Relaxed structures from a DFT study of Ti substituting for Cu at the coincidence interface of Al-terminated θ-CuAl2(001) with O-terminated α-quartz SiO2(0001)

They can include metastable forms and reference structures, such as a clean host or a free molecule. Learned potentials proposed many of the starting structures, and made any amorphous part.

A periodic cell (Al60Cu29O60Si25Ti), relaxed in r2SCAN with the first 33 atoms held:
175
Lattice="6.0007 6.0007 0 -12.0015 6.0007 0 0.1169 0.6609 22.6178" pbc="T T T"
Al 0.619 3.66 0.053
Al -5.55 5.508 0.087
Al 3.239 3.536 0.199
Al -7.924 4.222 0.271
Cu -5.971 8.107 0.367
Cu 0.267 1.267 0.821
Al 4.254 6.035 0.824
Al -0.19 6.169 0.822
Cu -5.81 2.96 0.87
Al -7.875 6.956 1.012
Cu -3.74 4.125 1.244
Al -4.161 9.247 1.242
Si 0.973 8.276 19.82
Si -8.948 5.575 20.029
Si -3.844 6.82 20.084
Si -0.735 3.488 20.204
Si -7.188 10.127 20.227
O -0.461 8.734 20.315
O -10.153 6.341 20.795
O -2.442 6.659 20.939
O -5.091 6.608 21.023
O 2.003 7.923 21.016
O -8.457 9.69 21.11
O -2.273 10.514 21.092
O 0.512 3.317 21.195
O -2.027 3.926 21.155
Al -1.923 8.589 21.187
O -5.868 10.186 21.176
Cu -9.641 8.009 22.038
Al -5.25 11.638 22.083
Al -3.192 2.905 22.272
Al -2.028 5.475 22.258
Cu 2.129 6.307 22.436
Cu -2.007 7.802 1.094
Cu -9.877 5.686 1.409
Cu -1.161 3.654 1.713
Cu -4.234 6.77 1.767
Cu 1.924 7.023 1.825
Cu -7.144 9.725 1.939
Al -2.266 5.696 2.84
Al 0.868 4.788 3.002
Al -0.319 1.683 3.119
Al -5.214 4.787 3.106
Al -6.17 7.717 3.113
Al -0.226 7.747 3.123
Al -3.233 2.861 3.246
Al 2.759 2.852 3.153
Al 3.78 5.67 3.336
Al -8.104 5.77 3.297
Al -3.014 8.597 3.339
Al -5.062 10.531 3.376
Cu -10.23 6.746 4.134
Cu -7.118 3.762 4.241
Cu -1.16 3.812 4.179
Cu -4.188 6.726 4.341
Cu 1.814 6.773 4.302
Cu -7.176 9.705 4.398
Al 0.879 2.799 5.354
Al -3.183 4.752 5.445
Al -0.199 5.829 5.424
Al -2.116 1.73 5.454
Al -5.103 2.836 5.473
Al -6.236 5.839 5.507
Al -8.21 7.708 5.491
Al -3.231 10.689 5.506
Al -6.271 11.792 5.504
Al 2.721 4.667 5.64
Al -2.095 7.657 5.58
Al -5.145 8.781 5.602
Cu -1.147 3.822 6.559
Cu -1.165 9.77 6.602
Cu -10.241 6.739 6.661
Cu -4.177 6.766 6.762
Cu 1.877 6.789 6.752
Cu -7.241 9.707 6.834
Al -0.351 1.754 7.625
Al -3.227 2.908 7.725
Al -8.104 5.878 7.738
Al -5.13 4.774 7.841
Al -0.203 7.654 7.755
Al -5.17 10.603 7.833
Al 0.744 4.931 7.931
Al -2.187 5.791 7.928
Al -3.142 8.737 7.927
Al -9.309 8.813 7.941
Al 3.851 5.716 8.041
Al -6.145 7.766 8.041
Cu -1.268 3.735 8.92
Cu -1.063 9.661 8.913
Ti -10.463 6.748 9.227
Cu -4.15 6.837 9.307
Cu 2.161 7.034 9.279
Cu -7.248 9.699 9.369
Al 0.696 3.321 10.123
Al -8.75 4.833 10.131
Al -8.089 7.438 10.145
Al 0.661 8.672 10.201
Al -6.027 5.43 10.281
Al -2.091 7.901 10.39
Al -5.586 10.891 10.593
Al -2.313 2.459 10.66
Al -1.505 5.229 10.819
Al 3.605 5.631 10.865
Al -5.595 8.008 10.935
O -5.238 4.078 11.449
O -2.53 9.529 11.491
O 0.085 4.671 11.551
Al -10.321 7.21 11.639
O -2.65 3.976 11.788
O 4.338 7.165 11.843
O -5.036 9.594 11.784
O -8.637 7.646 11.966
O 2.536 5.189 12.164
O -6.142 7.445 12.544
Si -4.074 4.133 12.613
Si -3.653 9.507 12.67
Si 1.073 5.158 12.787
O 0.803 1.18 13.091
Si -7.567 7.751 13.186
Si -0.78 1.064 13.263
O -4.16 5.533 13.381
O -3.462 8.1 13.401
O 0.533 6.572 13.453
O -4.272 2.895 13.618
O -3.613 10.769 13.653
O -7.803 9.229 13.759
O 0.997 3.999 13.912
O 4.975 5.665 14.009
O -1.168 2.341 14.17
O -7.957 6.707 14.337
Si -3.851 6.822 14.302
Si 1.043 7.719 14.507
Si -7.365 10.327 14.827
Si -0.036 3.259 14.904
Si -8.839 5.499 14.89
O -2.545 6.479 15.18
O -5.079 7.21 15.264
O 2.147 7.015 15.446
O -0.104 8.406 15.452
O -1.827 10.396 15.467
O -0.914 4.408 15.578
O -6.13 9.66 15.651
O 3.463 4.694 15.859
O 0.817 2.395 15.956
O -9.899 6.045 15.972
Si -1.957 5.411 16.233
Si -5.639 8.277 16.343
Si -0.836 9.53 16.388
Si 2.667 5.927 16.529
O -3.157 4.522 16.843
Si -10.521 7.25 16.87
O -5.747 4.503 17.091
O -6.816 7.47 17.106
O 1.395 5.205 17.231
O -1.112 6.24 17.324
O -4.431 8.713 17.314
O 3.662 6.741 17.507
O -1.81 8.929 17.553
O -11.693 6.63 17.797
O -9.335 7.919 17.764
Si -4.356 4.629 17.916
Si 0.185 5.754 18.159
Si -3.244 9.208 18.247
Si -7.821 7.789 18.341
Si 4.887 6.793 18.561
O -4.094 6.047 18.685
O -3.421 10.738 18.715
O 0.85 6.997 18.88
O -4.283 3.452 18.985
O -7.154 9.122 18.958
O -0.386 4.659 19.17
O -1.14 2.187 19.361
O -7.848 6.638 19.484
O 4.667 5.625 19.634
O -3.369 8.386 19.688

A slab (Al60Cu29O60Si25Ti, net moment 1.7 μB), relaxed in r2SCAN with the first 33 atoms held:
175
Lattice="6.0007 6.0007 0 -12.0015 6.0007 0 0 0 34.44" pbc="T T F"
Si 0.973 8.276 14.96
Si -8.948 5.575 15.169
Si -3.844 6.82 15.224
Si -0.735 3.488 15.343
Si -7.188 10.127 15.366
O -0.461 8.734 15.455
O -10.153 6.341 15.935
O -2.442 6.659 16.078
O 3.544 3.689 16.25
O -8.274 4.513 16.232
O -5.091 6.608 16.162
O 2.003 7.923 16.155
O 0.512 3.317 16.334
O -2.027 3.926 16.295
Al -1.923 8.589 16.326
O -5.868 10.186 16.315
Al -11.251 5.637 17.222
Cu -9.641 8.009 17.177
Al -3.192 2.905 17.411
Al -2.028 5.475 17.397
Cu 2.129 6.307 17.576
Al 0.736 4.32 17.81
Al -5.433 6.169 17.845
Al 3.356 4.197 17.956
Al -7.807 4.883 18.028
Cu -5.854 8.768 18.124
Cu 0.384 1.928 18.578
Cu -5.693 3.621 18.627
Al 4.371 6.695 18.581
Al -0.073 6.829 18.58
Al -7.758 7.617 18.769
Cu -3.624 4.786 19.001
Al -4.044 9.908 18.999
O -8.611 7.803 6.536
O -3.504 9.715 6.498
O -0.25 0.684 6.575
O -3.264 3.974 6.569
O 1.543 5.705 6.674
O -10.897 6.516 7.413
O -6.268 7.833 7.604
O -2.166 4.128 7.744
O 2.669 5.834 7.821
Si -4.076 9.254 7.904
Si -7.909 7.77 7.985
Si -3.747 4.032 8.113
O -5.753 9.103 8.078
Si -0.337 0.58 8.185
Si 1.14 5.425 8.215
O -3.46 7.806 8.329
O -4.452 5.332 8.737
O -4.339 2.75 8.845
O 0.855 3.968 8.791
O -8.238 6.422 8.813
O 5.199 5.306 8.99
O -8.24 9.001 8.992
O -0.685 1.849 9.098
O 0.289 6.518 9.054
O -3.82 10.296 9.144
Si -3.895 6.705 9.399
Si -0.03 3.115 9.836
Si -7.515 10.153 9.838
Si -8.952 5.439 9.856
Si 0.897 7.782 9.876
O -2.596 6.332 10.291
O -1.213 4.04 10.402
O -5.057 7.265 10.375
O -0.262 8.589 10.65
O -7.795 4.75 10.75
O 3.325 4.898 10.691
O -9.932 6.254 10.874
O 1.949 7.184 10.943
O -6.459 9.519 10.896
O 0.879 2.593 11.072
Si -1.938 5.209 11.224
Si -5.687 8.237 11.476
Si -6.907 3.725 11.588
Si 2.694 5.965 11.697
Si -10.466 7.374 11.902
O -3.104 4.443 12.047
O -0.881 5.972 12.179
O -5.738 4.554 12.346
O -6.723 7.332 12.339
O -4.511 8.784 12.451
O 1.608 5.116 12.574
O 3.807 6.693 12.605
O -1.877 9.014 12.703
O -9.252 7.948 12.829
O 0.416 0.74 12.905
Si -4.312 4.619 13.086
Si 0.268 5.689 13.272
Si -3.317 9.238 13.383
Si -7.78 7.762 13.474
Si -1.005 0.797 13.673
O -4.025 6.044 13.836
O -9.487 4.76 13.883
O 0.761 7.034 13.977
O -7.145 9.104 14.12
O -4.251 3.467 14.193
O -0.401 4.702 14.352
O -1.113 2.176 14.515
O -7.862 6.651 14.662
O 4.766 5.63 14.765
O -3.393 8.397 14.838
Cu -1.882 8.483 18.871
Cu -9.763 6.351 19.185
Cu -1.046 4.263 19.507
Cu -4.081 7.392 19.538
Cu 2.027 7.695 19.59
Cu -7.047 10.326 19.721
Al -2.112 6.317 20.637
Al 0.93 5.449 20.753
Al -0.217 2.269 20.887
Al 2.839 3.498 20.921
Al -5.141 5.42 20.862
Al -6.003 8.318 20.852
Al -0.115 8.41 20.892
Al -3.127 3.505 21.041
Al 3.876 6.276 21.08
Al -7.959 6.356 21.056
Al -2.881 9.212 21.112
Al -4.928 11.143 21.13
Cu -10.095 7.358 21.85
Cu -1.023 4.373 21.992
Cu -4.034 7.313 22.11
Cu 1.907 7.395 22.055
Cu -7.005 4.374 22.15
Cu -7.022 10.284 22.156
Al -0.122 0.406 23.237
Al 1.027 3.364 23.178
Al -0.08 6.387 23.216
Al -8.06 8.275 23.221
Al -2.019 2.302 23.261
Al -5.01 3.433 23.331
Al -9.107 5.272 23.27
Al -3.045 5.317 23.26
Al -6.041 6.402 23.326
Al 2.885 5.25 23.351
Al -1.944 8.281 23.392
Al -4.967 9.336 23.351
Cu -1.005 4.325 24.383
Cu -10.082 7.332 24.405
Cu -3.989 7.295 24.541
Cu 1.942 7.346 24.468
Cu -7.049 4.375 24.621
Cu -7.057 10.279 24.559
Al -7.973 6.524 25.385
Al -5.025 11.297 25.523
Al -0.071 2.244 25.558
Al -3.071 3.398 25.615
Al 1.068 5.224 25.581
Al -1.875 6.354 25.619
Al 4.004 6.358 25.652
Al -0.052 8.383 25.73
Al -3.066 9.344 25.727
Al 2.978 3.245 25.762
Al -5.024 5.308 25.786
Al -5.904 8.314 25.772
Cu -0.948 4.233 26.807
Cu 1.969 7.329 26.925
Cu -9.97 7.151 26.989
Cu -3.862 7.29 26.993
Cu -6.958 10.2 27.098
Ti -7.347 4.725 27.332
Al -0.275 0.534 27.849
Al -7.691 7.612 27.823
Al 1.099 3.323 27.851
Al 2.893 5.246 27.9
Al -1.645 8.096 27.944
Al -2.112 2.404 27.988
Al -4.944 3.472 27.982
Al -2.809 5.242 27.97
Al 0.097 6.105 27.991
Al -3.998 10.829 27.991
Al -5.43 6.124 28.469
Al -5.395 8.751 28.504

A slab (Al60Cu29O60Si25Ti, net moment 1.7 μB), relaxed in r2SCAN with the first 33 atoms held:
175
Lattice="6.0007 6.0007 0 -12.0015 6.0007 0 0 0 34.44" pbc="T T F"
Si 0.973 8.276 14.96
Si -8.948 5.575 15.169
Si -3.844 6.82 15.224
Si -0.735 3.488 15.343
Si -7.188 10.127 15.366
O -0.461 8.734 15.455
O -10.153 6.341 15.935
O -2.442 6.659 16.078
O 3.544 3.689 16.25
O -8.274 4.513 16.232
O -5.091 6.608 16.162
O 2.003 7.923 16.155
O 0.512 3.317 16.334
O -2.027 3.926 16.295
Al -1.923 8.589 16.326
O -5.868 10.186 16.315
Al -11.251 5.637 17.222
Cu -9.641 8.009 17.177
Al -3.192 2.905 17.411
Al -2.028 5.475 17.397
Cu 2.129 6.307 17.576
Al 0.736 4.32 17.81
Al -5.433 6.169 17.845
Al 3.356 4.197 17.956
Al -7.807 4.883 18.028
Cu -5.854 8.768 18.124
Cu 0.384 1.928 18.578
Cu -5.693 3.621 18.627
Al 4.371 6.695 18.581
Al -0.073 6.829 18.58
Al -7.758 7.617 18.769
Cu -3.624 4.786 19.001
Al -4.044 9.908 18.999
O -8.611 7.801 6.536
O -3.509 9.717 6.498
O -0.247 0.701 6.579
O -3.262 3.978 6.569
O 1.525 5.707 6.672
O -10.897 6.527 7.42
O -6.27 7.828 7.607
O -2.17 4.12 7.75
O 2.658 5.832 7.813
Si -4.079 9.254 7.903
Si -7.912 7.767 7.986
Si -3.753 4.031 8.111
O -5.756 9.101 8.077
Si -0.339 0.584 8.188
Si 1.132 5.421 8.215
O -3.463 7.805 8.326
O -4.455 5.331 8.737
O -4.356 2.748 8.832
O 0.85 3.963 8.789
O -8.24 6.42 8.814
O 5.194 5.304 8.981
O -8.243 8.999 8.992
O -0.692 1.846 9.109
O 0.284 6.512 9.061
O -3.825 10.295 9.144
Si -3.898 6.705 9.398
Si -0.032 3.114 9.84
Si -7.516 10.153 9.835
Si -8.956 5.436 9.857
Si 0.894 7.781 9.874
O -2.596 6.332 10.288
O -1.211 4.042 10.409
O -5.058 7.265 10.375
O -7.798 4.745 10.749
O 3.325 4.9 10.689
O -0.261 8.586 10.654
O -9.934 6.252 10.876
O 1.956 7.19 10.935
O -6.459 9.521 10.893
O 0.882 2.593 11.073
Si -1.941 5.212 11.224
Si -5.688 8.239 11.474
Si -6.91 3.724 11.589
Si 2.693 5.968 11.693
Si -10.466 7.372 11.904
O -3.11 4.446 12.044
O -0.89 5.977 12.184
O -5.742 4.555 12.349
O -6.725 7.334 12.338
O -4.513 8.786 12.451
O 1.601 5.121 12.563
O 3.803 6.693 12.607
O -1.879 9.013 12.704
O -9.253 7.947 12.831
O 0.414 0.74 12.904
Si -4.315 4.62 13.085
Si 0.265 5.691 13.27
Si -3.319 9.238 13.384
Si -7.78 7.762 13.474
Si -1.007 0.797 13.673
O -4.027 6.045 13.836
O -9.487 4.761 13.883
O 0.761 7.033 13.977
O -7.144 9.104 14.12
O -4.252 3.468 14.192
O -0.399 4.699 14.35
O -1.114 2.176 14.515
O -7.861 6.65 14.662
O 4.766 5.63 14.766
O -3.394 8.397 14.838
Cu -1.879 8.48 18.864
Cu -9.746 6.338 19.172
Cu -1.047 4.271 19.527
Cu -4.08 7.403 19.53
Cu 2.036 7.688 19.583
Cu -7.022 10.387 19.697
Al -2.11 6.313 20.633
Al 0.902 5.44 20.774
Al -6.016 8.359 20.837
Al -0.152 2.326 20.908
Al 2.853 3.528 20.931
Al -5.107 5.422 20.876
Al -0.117 8.408 20.877
Al -3.129 3.499 21.035
Al 3.891 6.347 21.082
Al -7.958 6.405 21.073
Al -2.846 9.241 21.104
Al -4.875 11.196 21.15
Cu -10.07 7.401 21.926
Cu -6.992 4.409 22.13
Cu -1.053 4.389 22.063
Cu -4.033 7.352 22.067
Cu 1.873 7.392 22.051
Cu -7.009 10.364 22.113
Al -2.013 2.289 23.219
Al 0.979 3.4 23.227
Al -3.076 5.368 23.233
Al -8.032 8.362 23.239
Al -0.069 0.468 23.274
Al -5.013 3.425 23.283
Al 2.836 5.274 23.301
Al -9.065 5.357 23.343
Al -0.108 6.372 23.265
Al -6.077 6.482 23.29
Al -4.972 9.421 23.298
Al -1.903 8.313 23.403
Cu -1.1 4.332 24.521
Cu 1.879 7.3 24.498
Cu -10.022 7.408 24.463
Cu -3.997 7.424 24.466
Cu -7.03 10.413 24.491
Cu -7 4.419 24.573
Al -3.241 3.41 25.358
Al 3.967 6.466 25.515
Al 2.927 3.461 25.641
Al -4.959 5.512 25.639
Al -7.905 6.526 25.646
Al -6.066 8.443 25.641
Al -3.091 9.508 25.594
Al -0.012 2.329 25.669
Al 0.872 5.236 25.717
Al -1.987 6.413 25.719
Al -4.995 11.439 25.679
Al -0.015 8.382 25.835
Cu -4.028 7.595 26.919
Cu -9.888 7.388 26.951
Cu -7.024 10.636 26.966
Cu -6.768 4.511 27.066
Cu 2.082 7.492 27.052
Ti -1.511 4.069 27.22
Al -4.373 3.872 27.772
Al -8.958 5.219 27.838
Al 2.74 5.248 27.866
Al -0.133 6.354 27.93
Al -6.117 6.746 27.92
Al -1.887 8.509 27.904
Al -1.538 1.49 27.994
Al 0.948 3.336 28.023
Al -8.022 8.608 28.003
Al -5.074 9.485 27.964
Al -2.829 6.055 28.329
Al -11.418 6.065 28.362

A slab (Al60Cu29O60Si25Ti, net moment 1.7 μB), relaxed in r2SCAN with the first 33 atoms held:
175
Lattice="6.0007 6.0007 0 -12.0015 6.0007 0 0 0 34.44" pbc="T T F"
Si 0.973 8.276 14.96
Si -8.948 5.575 15.169
Si -3.844 6.82 15.224
Si -0.735 3.488 15.343
Si -7.188 10.127 15.366
O -0.461 8.734 15.455
O -10.153 6.341 15.935
O -2.442 6.659 16.078
O 3.544 3.689 16.25
O -8.274 4.513 16.232
O -5.091 6.608 16.162
O 2.003 7.923 16.155
O 0.512 3.317 16.334
O -2.027 3.926 16.295
Al -1.923 8.589 16.326
O -5.868 10.186 16.315
Al -11.251 5.637 17.222
Cu -9.641 8.009 17.177
Al -3.192 2.905 17.411
Al -2.028 5.475 17.397
Cu 2.129 6.307 17.576
Al 0.736 4.32 17.81
Al -5.433 6.169 17.845
Al 3.356 4.197 17.956
Al -7.807 4.883 18.028
Cu -5.854 8.768 18.124
Cu 0.384 1.928 18.578
Cu -5.693 3.621 18.627
Al 4.371 6.695 18.581
Al -0.073 6.829 18.58
Al -7.758 7.617 18.769
Cu -3.624 4.786 19.001
Al -4.044 9.908 18.999
O -8.609 7.803 6.536
O -3.499 9.716 6.5
O -0.247 0.684 6.575
O -3.264 3.974 6.569
O 1.545 5.706 6.674
O -10.895 6.516 7.415
O -6.266 7.832 7.605
O -2.166 4.128 7.743
O 2.669 5.835 7.822
Si -4.074 9.255 7.904
Si -7.907 7.77 7.985
Si -3.746 4.033 8.112
O -5.752 9.104 8.076
Si -0.336 0.58 8.186
Si 1.141 5.426 8.215
O -3.46 7.806 8.329
O -4.451 5.332 8.737
O -4.339 2.75 8.845
O 0.856 3.968 8.791
O -8.236 6.423 8.813
O 5.2 5.307 8.991
O -8.24 9.002 8.992
O -0.685 1.85 9.098
O 0.289 6.519 9.053
O -3.82 10.297 9.143
Si -3.896 6.705 9.4
Si -0.03 3.115 9.836
Si -7.515 10.153 9.838
Si -8.952 5.439 9.856
Si 0.897 7.783 9.876
O -2.596 6.332 10.292
O -1.213 4.041 10.402
O -5.058 7.265 10.375
O -0.262 8.589 10.65
O 3.324 4.898 10.691
O -7.795 4.75 10.751
O -9.932 6.255 10.874
O 1.948 7.184 10.942
O -6.459 9.519 10.896
O 0.88 2.594 11.072
Si -1.938 5.21 11.224
Si -5.687 8.237 11.476
Si -6.907 3.725 11.588
Si 2.693 5.965 11.697
Si -10.466 7.374 11.902
O -3.103 4.443 12.048
O -0.881 5.973 12.18
O -5.737 4.554 12.346
O -6.724 7.332 12.339
O -4.511 8.784 12.451
O 1.608 5.116 12.573
O 3.806 6.693 12.605
O -1.877 9.014 12.703
O -9.252 7.948 12.829
O 0.415 0.74 12.904
Si -4.312 4.619 13.085
Si 0.268 5.689 13.272
Si -3.317 9.238 13.383
Si -7.78 7.762 13.474
Si -1.005 0.797 13.672
O -4.025 6.044 13.836
O -9.486 4.76 13.883
O 0.761 7.034 13.977
O -7.145 9.104 14.12
O -4.252 3.468 14.194
O -0.401 4.702 14.352
O -1.113 2.177 14.514
O -7.862 6.651 14.662
O 4.765 5.63 14.764
O -3.393 8.397 14.838
Cu -1.881 8.481 18.876
Cu -9.748 6.343 19.197
Cu -1.047 4.234 19.509
Cu -4.065 7.395 19.543
Cu 2.033 7.695 19.586
Cu -7.031 10.336 19.692
Al -2.106 6.295 20.645
Al 0.93 5.413 20.738
Al -5.992 8.327 20.836
Al -0.198 2.254 20.903
Al 2.844 3.489 20.929
Al -5.113 5.442 20.868
Al -0.114 8.392 20.883
Al -3.121 3.506 21.041
Al 3.884 6.264 21.062
Al -7.93 6.372 21.066
Al -2.878 9.244 21.117
Al -4.906 11.148 21.138
Cu -10.08 7.348 21.898
Cu -1.019 4.354 22.015
Cu 1.907 7.374 22.028
Cu -6.971 4.383 22.112
Cu -4.024 7.329 22.139
Cu -7.026 10.286 22.102
Al -0.117 0.381 23.244
Al 1 3.335 23.218
Al -0.077 6.339 23.22
Al -8.05 8.245 23.236
Al -2.016 2.288 23.26
Al -4.944 3.456 23.274
Al 2.852 5.231 23.3
Al -9.051 5.303 23.305
Al -3.019 5.346 23.255
Al -1.895 8.25 23.329
Al -4.996 9.351 23.311
Al -6.039 6.423 23.368
Cu -1.033 4.298 24.442
Cu 1.943 7.318 24.424
Cu -10.069 7.291 24.462
Cu -7.082 10.248 24.469
Cu -6.929 4.4 24.568
Cu -3.966 7.38 24.589
Al -3.048 9.524 25.419
Al -0.124 2.186 25.601
Al -3.099 3.348 25.62
Al 2.849 3.302 25.582
Al 0.957 5.255 25.625
Al 3.941 6.346 25.59
Al -0.074 8.298 25.559
Al -5.139 11.257 25.581
Al -1.943 6.291 25.698
Al -4.883 5.397 25.78
Al -8.026 6.322 25.809
Al -6.063 8.261 25.763
Cu -1.009 4.17 26.906
Cu 1.826 7.282 26.891
Cu -7.213 10.292 26.887
Cu -10.136 7.071 27.006
Cu -7.13 4.214 27.096
Ti -3.734 7.766 27.268
Al 1.104 3.221 27.843
Al -3.545 10.674 27.776
Al -0.323 0.35 27.892
Al -2.165 2.269 27.947
Al -4.869 3.464 27.876
Al 2.872 5.291 27.884
Al -8.177 8.193 27.921
Al -2.986 5.269 28.006
Al -6.028 6.434 27.971
Al -1.164 7.825 28.054
Al 0.32 5.738 28.288
Al -5.707 9.114 28.371

A slab (Al60Cu29O60Si25Ti, net moment 1.7 μB), relaxed in r2SCAN with the first 33 atoms held:
175
Lattice="6.0007 6.0007 0 -12.0015 6.0007 0 0 0 34.44" pbc="T T F"
Si 0.973 8.276 14.96
Si -8.948 5.575 15.169
Si -3.844 6.82 15.224
Si -0.735 3.488 15.343
Si -7.188 10.127 15.366
O -0.461 8.734 15.455
O -10.153 6.341 15.935
O -2.442 6.659 16.078
O 3.544 3.689 16.25
O -8.274 4.513 16.232
O -5.091 6.608 16.162
O 2.003 7.923 16.155
O 0.512 3.317 16.334
O -2.027 3.926 16.295
Al -1.923 8.589 16.326
O -5.868 10.186 16.315
Al -11.251 5.637 17.222
Cu -9.641 8.009 17.177
Al -3.192 2.905 17.411
Al -2.028 5.475 17.397
Cu 2.129 6.307 17.576
Al 0.736 4.32 17.81
Al -5.433 6.169 17.845
Al 3.356 4.197 17.956
Al -7.807 4.883 18.028
Cu -5.854 8.768 18.124
Cu 0.384 1.928 18.578
Cu -5.693 3.621 18.627
Al 4.371 6.695 18.581
Al -0.073 6.829 18.58
Al -7.758 7.617 18.769
Cu -3.624 4.786 19.001
Al -4.044 9.908 18.999
O -8.604 7.806 6.534
O -3.505 9.715 6.5
O -0.243 0.699 6.58
O -3.263 3.976 6.57
O 1.534 5.704 6.674
O -10.894 6.528 7.425
O -6.267 7.825 7.61
O -2.166 4.124 7.747
O 2.663 5.83 7.818
Si -4.077 9.252 7.904
Si -7.91 7.766 7.986
Si -3.748 4.03 8.113
O -5.754 9.098 8.077
Si -0.338 0.582 8.19
Si 1.135 5.42 8.215
O -3.46 7.803 8.328
O -4.451 5.328 8.741
O -4.345 2.746 8.839
O 0.851 3.962 8.789
O -8.24 6.417 8.811
O 5.196 5.301 8.982
O -8.242 8.995 8.996
O -0.691 1.844 9.11
O 0.287 6.513 9.058
O -3.822 10.292 9.146
Si -3.896 6.704 9.4
Si -0.032 3.113 9.84
Si -7.516 10.151 9.836
Si -8.955 5.436 9.856
Si 0.895 7.78 9.875
O -2.596 6.333 10.293
O -1.213 4.041 10.405
O -5.058 7.265 10.376
O -0.262 8.588 10.649
O 3.325 4.899 10.688
O -7.797 4.748 10.752
O -9.934 6.254 10.873
O 1.95 7.187 10.942
O -6.46 9.52 10.895
O 0.881 2.595 11.074
Si -1.938 5.211 11.226
Si -5.687 8.238 11.475
Si -6.908 3.724 11.588
Si 2.694 5.966 11.695
Si -10.466 7.373 11.903
O -3.104 4.443 12.049
O -0.882 5.974 12.181
O -5.738 4.554 12.345
O -6.723 7.333 12.339
O -4.511 8.785 12.451
O 1.608 5.118 12.571
O 3.807 6.694 12.604
O -1.876 9.013 12.704
O -9.251 7.946 12.829
O 0.416 0.74 12.905
Si -4.312 4.619 13.086
Si 0.269 5.689 13.271
Si -3.317 9.238 13.384
Si -7.779 7.762 13.475
Si -1.005 0.797 13.672
O -4.026 6.045 13.836
O -9.486 4.76 13.883
O 0.762 7.033 13.978
O -7.144 9.104 14.12
O -4.252 3.468 14.194
O -0.4 4.701 14.352
O -1.114 2.176 14.515
O -7.861 6.65 14.663
O 4.765 5.63 14.764
O -3.392 8.397 14.839
Cu -1.885 8.473 18.873
Cu -9.752 6.346 19.169
Cu -1.041 4.239 19.512
Cu -4.092 7.398 19.53
Cu 2.041 7.678 19.587
Cu -7.008 10.371 19.709
Al -2.123 6.304 20.624
Al 0.957 5.402 20.747
Al -5.152 5.408 20.846
Al -0.168 2.267 20.91
Al 2.914 3.504 20.933
Al -6.016 8.351 20.852
Al -0.117 8.376 20.885
Al -3.132 3.492 21.035
Al 3.897 6.293 21.076
Al -7.951 6.377 21.065
Al -2.899 9.221 21.116
Al -4.869 11.188 21.144
Cu -10.039 7.392 21.909
Cu -1.032 4.363 21.995
Cu 1.912 7.377 22.04
Cu -7.006 4.355 22.113
Cu -4.059 7.303 22.068
Cu -6.985 10.337 22.171
Al -0.057 0.461 23.22
Al 1.048 3.411 23.163
Al -3.069 5.303 23.216
Al -0.078 6.351 23.212
Al -2.013 2.273 23.257
Al -5.005 3.391 23.302
Al -9.057 5.331 23.319
Al 2.927 5.272 23.345
Al -6.121 6.399 23.317
Al -8.002 8.333 23.28
Al -4.968 9.348 23.315
Al -1.961 8.226 23.352
Cu -1.033 4.304 24.409
Cu -4.072 7.286 24.465
Cu 1.941 7.309 24.452
Cu -9.966 7.429 24.487
Cu -7.064 4.321 24.558
Cu -6.967 10.371 24.598
Al -4.873 11.373 25.419
Al -0.032 2.273 25.481
Al -3.078 3.292 25.627
Al -4.989 5.213 25.577
Al 0.987 5.239 25.61
Al -1.99 6.269 25.587
Al -0.167 8.211 25.624
Al -3.141 9.241 25.638
Al 3.959 6.399 25.7
Al 3.054 3.445 25.775
Al -8.059 6.345 25.825
Al -6.081 8.275 25.756
Cu -1.05 4.1 26.902
Cu -4.029 7.127 26.904
Cu 1.812 7.332 26.905
Cu -7.308 4.213 27.049
Cu -10.124 7.266 27.07
Ti -6.577 10.613 27.278
Al -5.122 3.479 27.826
Al -9.699 4.868 27.787
Al 1.163 3.499 27.867
Al -3.016 5.201 27.896
Al -6.148 6.182 27.921
Al -1.914 7.955 27.87
Al -0.487 1.216 27.99
Al 2.958 5.425 28.039
Al -0.015 6.086 28.005
Al -7.903 8.299 27.959
Al -2.629 2.625 28.296
Al -5.204 8.644 28.356
